DFT results

A defect pair of N on the O site and Ge on the Ga site ($\mathrm{N_{O}}$–$\mathrm{Ge_{Ga}}$) in beta-gallium oxide (charge +1, spin 1/2, on the Ga site with 4 O at a mean 1.84 Å and the O site with 3 Ga at a mean 1.87 Å, about C1 symmetry, nucleus: Ga with 3 O at 1.83 to 1.86 Å and 1 N at 1.91 Å, 1.91 Å from the atom with the most spin) was studied in HSE06, where its ⁶⁹Ga nuclear quadrupole coupling eQV_zz/h equals 16.8 MHz, its η$_{EFG}$ equals 0.44, its atomic spin population (Voronoi partitioning) equals -0.003 electrons, its site-projected net spin of s character (PAW sphere) equals -0.006 electrons, its p-orbital spin population in the atom's PAW sphere equals -0.010 electrons and its d-projected spin magnetization within the atom's PAW sphere equals 0.007 electrons.